According to r2SCAN+rVV10, one Zr atom on free-standing monolayer 1H-WS2 with a vacancy of one W and all its six S neighbours (remark: this method missed its lab check; the empty opening is metastable) has an E_ads at the most favorable site, referenced to the isolated atom, positive for binding of 9.07 eV, an energy at the top of the pass-through barrier, relative to the atom far from the sheet of -8.74 eV, an energy at the most stable site relative to bulk Zr of -3.11 eV, a ΔE_TS for passing through the sheet (ref. bulk Zr) of -2.78 eV, a ΔE_min (ref. adatom on pristine sheet) of -6.84 eV and a relative energy of the pass-through transition state (zero: adatom on pristine sheet) of -6.51 eV.
At the r2SCAN+rVV10 level, one zirconium atom on an unsupported, defect-free monolayer of 1T-SnS2 (remark: this method missed its lab check; may not be converged; a lower state that displaces an atom of the sheet isn't counted) shows an E_ads at the most favorable site, referenced to the isolated atom, positive for binding of 6.13 eV and an energy at the most stable site relative to bulk Zr of -0.17 eV.
According to r2SCAN, the substitutional-interstitial Si-C pair (Si on the Cu site) in Al2Cu in I4/mcm (θ phase structure, 96-site supercell, 3.83 Å apart, sharing 1 host neighbour, C beside 4 Al) (remark: not checked against measurements; the lone Si has another site of nearly the same energy; may not be converged with the k-mesh) has a binding energy E_b (positive values indicate an attractive interaction) of -0.021 eV.
According to RPBE on rescaled r2SCAN geometries, the substitutional-interstitial Si-H pair (Si on the Ru site) in Ru in P63/mmc (96-site supercell, 4.46 Å apart, sharing 1 host neighbour, H beside 6 Ru) (remark: not checked against measurements) has a binding energy E_b (positive values indicate an attractive interaction) of 0.004 eV.
At the RPBE-D3(0) on r2SCAN+rVV10 geometries level, one F atom on free-standing monolayer 1H-MoS2 with one S vacancy in the upper face (remark: barely checked against measurements) shows an adsorption energy E_ads at the most favourable site (referenced to the free atom, positive means bound) of 3.97 eV, an adsorption energy vs ½ F2 at the lowest-energy site of -2.99 eV and a relative stability vs an adatom on the pristine sheet at the deepest site (negative = more stable) of -2.53 eV.
According to rev-vdW-DF2 on r2SCAN+rVV10 geometries, one Si atom on free-standing monolayer h-BN with a single B vacancy whose 3 rim atoms are replaced by O (remark: barely checked against measurements) has an adsorption energy E_ads at the most favourable site (referenced to the free atom, positive means bound) of 0.99 eV and a relative stability vs an adatom on the pristine sheet at the deepest site (negative = more stable) of -0.22 eV.
According to RPBE-D3(0) on r2SCAN+rVV10 geometries, one Si atom on free-standing graphene with a 21.8° tilt boundary of pentagons and heptagons (remark: barely checked against measurements; a lower site may be missing) has an adsorption energy E_ads at the most favourable site (referenced to the free atom, positive means bound) of 1.38 eV and a relative stability vs an adatom on the pristine sheet at the deepest site (negative = more stable) of -0.95 eV.
According to RPBE on r2SCAN+rVV10 geometries, isolated Hf atom on substrate-free 1H-WSe2 single layer with a same-side Se vacancy pair on nearest-neighbour sites of the upper face (remark: the same calculation in r2SCAN+rVV10 missed its lab check) has an E_ads at the most favorable site, referenced to the isolated atom, positive for binding of 5.60 eV, an energy at the top of the pass-through barrier, relative to the atom far from the sheet of -1.38 eV, a ΔE_min (ref. adatom on pristine sheet) of -4.61 eV and a relative energy of the pass-through transition state (zero: adatom on pristine sheet) of -0.40 eV.
According to RPBE on rescaled r2SCAN geometries, the substitutional-interstitial Cu-N pair (Cu on the Ru site) in AlRu in Pm-3m (CsCl type structure, 108-site supercell, 3.72 Å apart, sharing 1 host neighbour, N beside 2 Al and 4 Ru) (remark: not checked against measurements) has a binding energy E_b (positive values indicate an attractive interaction) of -0.101 eV.
According to HSE06+rVV10 on r2SCAN+rVV10 geometries, one Ta atom on free-standing pristine monolayer h-BN, at 2% biaxial tension (remark: the same calculation in r2SCAN+rVV10 missed its lab check) has an E_ads at the most favorable site, referenced to the isolated atom, positive for binding of 0.82 eV and an energy at the top of the pass-through barrier, relative to the atom far from the sheet of 2.99 eV.
According to RPBE on rescaled r2SCAN geometries, the Ru-F pair (Ru on Al's site and F off-centre on a vacant Al site) in Al in Fm-3m (108-site supercell, 4.35 Å apart, on lattice sites 2.82 Å apart, sharing no host neighbours, F beside 3 Al) (remark: the same calculation in r2SCAN missed its lab check on indium's pairs in Cu and Ag; may include binding to the vacancy beside F; may not be converged with the k-mesh) has a binding energy E_b (positive values indicate an attractive interaction) of -0.028 eV.
At the RPBE on r2SCAN+rVV10 geometries level, single Mn atom on suspended pristine single-layer 1H-WSe2, 4% biaxial tension applied (remark: the same calculation in r2SCAN+rVV10 missed its lab check) shows an E_ads at the most favorable site, referenced to the isolated atom, positive for binding of 0.93 eV and an energy at the top of the pass-through barrier, relative to the atom far from the sheet of 0.43 eV.